Calculations on CaGa3Al (I4mm) with r2SCAN yield a theoretical E_gap of 0.00 eV.
With r2SCAN, we obtain for Rh2ZnB2 (I4/mmm) an Im ε_inter at ħω = 3 eV of 18 and an Im ε_inter at ħω = 5 eV of 10.
With r2SCAN+rVV10, we obtain for CaCu (P63/mmc) an Im ε_inter at ħω = 3 eV of 3.9 and an Im ε_inter at ħω = 5 eV of 2.5.
Calculations on Zr2Nb3Si4 (P21/c) with r2SCAN yield a Fermi-level density of states of 0.32 per eV per atom.
With r2SCAN, we obtain for VMnFe (P3m1) a Fermi-level density of states of 0.41 per eV per atom.
With r2SCAN, we obtain for Y2C2Se (C2/c) an yttrium electric field gradient (Vzz) of -9.57 ×10²¹ V/m², a (Vxx − Vyy)/Vzz at the Y site of 0.41, a carbon electric field gradient (Vzz) of -4.97 ×10²¹ V/m², a (Vxx − Vyy)/Vzz at the C site of 0.16, a selenium electric field gradient (Vzz) of -2.29 ×10²¹ V/m² and a (Vxx − Vyy)/Vzz at the Se site of 0.94.
With r2SCAN, we obtain for CaAgGe2 (Pnma) a ratio of absorption cross-section to particle volume for a small sphere suspended in water at wavelengths of 400 to 700 nm of 12 μm²/μm³ and a ratio of absorption cross-section to particle volume for a small sphere suspended in water at wavelengths of 700 to 1350 nm of 7.0 μm²/μm³.
Calculations on KLiTlI3 (P21/m) with r2SCAN+rVV10 yield a Li quadrupolar coupling magnitude of 0.037 MHz, a highest zero-field quadrupole resonance frequency of the Li nuclei of 0.020 MHz, a thallium electric field gradient (Vzz) of 1.95 ×10²¹ V/m² and a (Vxx − Vyy)/Vzz at the Tl site of 0.67.